hexagonal La2O3 (space group P-3m1), Si on La's site next to a vacancy of O, charge +2, spin 1/2, on the O site with 6 La at a mean 2.73 Å, about Cs symmetry, nucleus: La with 6 O at 2.33 to 2.66 Å, 3.85 Å from the atom with the most spin, mean of 2 alike
functional: PBEsol on HSE06 geometries
remark: the isotropic part lacks core polarization
¹³⁹La isotropic hyperfine coupling constant: 205 MHz
¹³⁹La dipolar hyperfine term A_dip (A∥ = A_iso + 2A_dip): 22.7 MHz